* Zr2TiNi3PdAs4 (space group Pm, #6): r2SCAN meta-GGA mean Zr Bader volume 13.6 Å^3, mean Ti Bader volume 10.4 Å^3, mean Ni Bader volume 13.2 Å^3, mean Pd Bader volume 17.0 Å^3, mean As Bader volume 20.5 Å^3